Computed values

compound, case, functional, remark, initial-state O 1s core-level binding energy shift relative to the O average in the defect-free film [eV], initial-state ΔBE(O 1s) vs. the same atom without the defect [eV]
amorphous 1:3:6 indium-gallium-zinc oxide, "O atom (bonded to 1 Ga and 3 Zn; 3.88 Å from the defect) at an O vacancy holding one H (charge +1; as H on metal; the missing O was bonded to 4 Zn; nearest metals Zn at 1.8 Å, Zn at 2.1 Å, Zn at 2.7 Å, Zn at 2.8 Å and Ga at 3.5 Å)", DFT (r2SCAN), "not checked against measurements; a learned potential made the glass; without the cell's charged background, about 0.2 eV higher per unit of positive charge; with the core hole its sign may differ", 0.41, 0.02
amorphous 2:1:1 indium-gallium-zinc oxide, "O atom (bonded to 2 In, 1 Ga and 1 Zn; 2.77 Å from the defect) at an O vacancy with one H 2.1 Å away (charge -1; as H on metal; the missing O was bonded to 2 Ga and 1 Zn; the metals nearest to the vacant site are Ga at 1.6 Å, Zn at 1.9 Å, Ga at 1.9 Å, Ga at 2.7 Å and Zn at 3.4 Å)", DFT (r2SCAN), "not checked against measurements; a learned potential made the glass; it may ionize in a larger cell; metals trap two of the electrons, and in HSE06 such forms are almost never as stable as charge +1; without the cell's charged background, about 0.2 eV higher per unit of positive charge; with the core hole its sign may differ", -0.06, -0.18